At the optPBE-vdW level, the (0001) surface of Cu2Ni3Ge2 [R-3m] (12.3 Å film) shows an electronic density of states near the Fermi level (within about 0.2 eV) of 0.433 states/eV per atom.
At the PBEsol level, the (100) HfZrTa2Si2 surface [I4mm] (5.7 Å thick film) shows an electronic density of states near the Fermi level (within about 0.2 eV) of 1.090 states/eV per atom.
At the TM level, LaNi6Cu6 [C2/m] shows an electronic density of states near the Fermi level (within about 0.4 eV) of 0.841 states/eV per atom.
According to PBEsol+D3(BJ), a 2D form of In2Si2TeS5 (remark: doubtful: it includes the strain energy of another functional's geometry) has an alloy formation energy referenced to the corresponding InSiTe3 and InSiS3 sheets of 11.13 meV per atom.
According to GAM, the (010) CdZn3S4 surface [Cm] (3.9 Å thick film) (remark: doubtful: it includes the strain energy of another functional's geometry) has a surface energy σ of 0.3 J/m².
According to r2SCAN, the (010) Al2B3As3Sb2 surface [Imm2] (5.6 Å thick film) has an average nearest-neighbor distance of 2.194 Å, a slab thickness between the outermost nuclei of 4.410 Å and a closest atom–atom distance of 1.683 Å.
According to LDA, Ca2Y4AlGaO2 [I4/mmm] has a θD^el of 436.6 K.
At the r2SCAN level, the (010) NbVO5 surface [P2_1/m] (5.5 Å thick film) shows an E_vac − E_VBM of 7.5 eV.
At the MGGAC level, As substituting for Se in CoSe [P-3m1] (1 in 18) shows an electronic density of states near the Fermi level (within about 0.4 eV) of 0.950 states/eV per atom.
According to HISS, the (100) surface of V8N [P42/mnm] (12.9 Å film) has a computed bandgap of 0.0 eV.
According to HSE06+D3, a 2D form of scandium oxychloride [Pmmn] (1L nanosheet) has a conduction band minimum below the vacuum level of 3.3 eV.
According to r2SCAN, a Pb_Hf center (8-fold site) in Hf5Ge3 [P6_3/mcm] (1 out of 20) (remark: doubtful: two programs disagree under PBEsol) has a substitution energy of 3.4 eV.
At the WC level, a neutral In vacancy (site 4 of 5) in In5Ga3As8 [Pm] (32-atom cell, from the pure elements) (remark: doubtful: it includes the strain energy of another functional's geometry) shows a formation energy E_f of 3.1 eV.
At the HSE12s level, the (010) Au2GeBi2 surface [P-1] (12.0 Å thick film) shows an electronic density of states near the Fermi level (within about 0.2 eV) of 0.386 states/eV per atom.
According to HSE06, BeCdSn2As4 [I-4] has a length of lattice vector a of 5.838 Å, a unit-cell edge length c of 11.77 Å, a mass per unit volume of 5.454 g/cm3, an average nearest-neighbor distance of 2.418 Å and a closest atom–atom distance of 2.294 Å.
According to PBEsol, the (10-11) Ta7Cr6 surface [R-3m] (12.6 Å thick film) has a surface energy σ of 3.3 J/m².